Computed values

When PdRhRu12 [P2/m] is calculated with WC (remark: doubtful: it includes the strain energy of another functional's geometry), the energy of mixing from PdRu6 and RhRu6 in the R-3m structure is 8.024 meV/atom.